DFT results

Compound & Case & Method & Remark & D_0 [eV] \\
\hline
gas-phase CH3CHFCH3 fragmenting into CH3CHFCH2 and atomic hydrogen & parent molecule: 2-fluoropropane & B2GP-PLYP-D3(BJ)//ωB97X-D3(BJ) & not checked against measurements & 4.28 \\